Relaxed structures from a DFT study of the reaction Al(C2H5)3* → Al(C2H5)2* + C2H5* on Al-terminated γ-TiAl(110) precovered with 8.8 CH3 per nm²

They can include metastable forms and reference structures, such as a clean host or a free molecule. Learned potentials proposed many of the starting structures, and made any amorphous part.

A slab (Al48C12H36Ti36), relaxed in rev-vdW-DF2 with the first 48 atoms held:
132
Lattice="12.1905 0 0 -4.0635 11.2331 0 0 0 27.5" pbc="T T F"
Al 0 1.404 6
Al 4.064 1.404 6
Al 8.127 1.404 6
Al 0 4.212 6
Al 4.064 4.212 6
Al 8.127 4.212 6
Al 0 7.021 6
Al 4.064 7.021 6
Al 8.127 7.021 6
Al 0 9.829 6
Al 4.064 9.829 6
Al 8.127 9.829 6
Ti 2.032 0 7.404
Ti 6.095 0 7.404
Ti 10.159 0 7.404
Ti 2.032 2.808 7.404
Ti 6.095 2.808 7.404
Ti 10.159 2.808 7.404
Ti -2.032 5.617 7.404
Ti 2.032 5.617 7.404
Ti 6.095 5.617 7.404
Ti -2.032 8.425 7.404
Ti 2.032 8.425 7.404
Ti 6.095 8.425 7.404
Al 0 1.404 8.808
Al 4.064 1.404 8.808
Al 8.127 1.404 8.808
Al 0 4.212 8.808
Al 4.064 4.212 8.808
Al 8.127 4.212 8.808
Al 0 7.021 8.808
Al 4.064 7.021 8.808
Al 8.127 7.021 8.808
Al 0 9.829 8.808
Al 4.064 9.829 8.808
Al 8.127 9.829 8.808
Ti 2.032 0 10.212
Ti 6.095 0 10.212
Ti 10.159 0 10.212
Ti 2.032 2.808 10.212
Ti 6.095 2.808 10.212
Ti 10.159 2.808 10.212
Ti -2.032 5.617 10.212
Ti 2.032 5.617 10.212
Ti 6.095 5.617 10.212
Ti -2.032 8.425 10.212
Ti 2.032 8.425 10.212
Ti 6.095 8.425 10.212
Al 4.08 1.404 11.556
Al 8.14 1.42 11.575
Al 4.058 4.224 11.57
Al 4.054 7.02 11.603
Al 0.017 9.801 11.623
Al 4.064 9.83 11.613
Al 8.121 9.824 11.589
Al -0.019 1.402 11.711
Al 0.006 4.188 11.695
Al 8.122 4.25 11.655
Al 0.009 6.993 11.663
Al 8.11 7.052 11.702
Ti 6.065 2.87 12.929
Ti 2.038 11.222 12.914
Ti 2.115 2.776 12.994
Ti 2.095 5.586 13.023
Ti 2.076 8.379 13.006
Ti -2.013 8.459 13.016
Ti -1.935 11.202 13.005
Ti 10.063 0.013 13.112
Ti 10.113 2.776 13.092
Ti 10.153 5.616 13.06
Ti 5.995 5.703 13.063
Ti 5.971 8.436 13.092
Al 4.2 1.395 14.228
Al 7.866 1.412 14.226
Al 8.069 9.828 14.189
Al 4.176 4.16 14.31
Al 0.301 1.328 14.509
Al 8.046 4.233 14.539
Al 0.057 7.035 14.563
Al 3.871 9.831 14.648
H 6.708 6.133 14.849
Al 3.839 6.998 14.773
H 1.476 3.273 14.853
C 2.179 4.176 14.907
H 1.512 5.104 14.909
C 6.019 7.064 14.883
H 6.698 7.998 14.858
H -1.454 8.954 14.885
C -2.174 9.863 14.893
H -1.54 10.841 14.892
H 10.4 2.284 15.05
Al 9.138 6.892 15.043
Al 0.924 9.95 14.962
H 10.317 0.395 15.124
C 9.705 1.354 15.056
Al -1.368 4.557 15.262
H 2.471 4.139 15.974
H 5.807 7.06 15.965
H -2.455 9.86 15.963
H 9.345 1.421 16.102
C 0.426 1.259 16.514
C 7.566 3.934 16.498
H 7.035 2.973 16.614
C 0.245 7.093 16.589
C 4.106 10.096 16.642
C 3.687 6.499 16.735
H 1.338 0.688 16.755
H 6.849 4.716 16.804
C 8.61 7.424 16.892
H 1.043 7.789 16.878
H 7.85 8.223 16.923
H 5.169 9.976 16.919
C 0.458 10.33 16.868
H 4.327 0.173 17.012
H 11.769 0.772 17.023
H 0.552 2.252 16.966
H 4.326 5.622 16.953
H 0.525 6.111 16.995
H 2.666 6.25 17.049
H 3.783 11.097 16.977
H -0.674 7.403 17.11
H 8.401 3.95 17.213
C -1.171 4.184 17.201
H 3.529 9.366 17.229
H -0.409 9.774 17.25
H 4.039 7.311 17.392
H -2.7 7.796 17.442
H 10.562 3.225 17.487
H -0.124 4.164 17.536
H 8.211 6.568 17.459
H 1.32 10.072 17.505
H -1.675 4.986 17.765
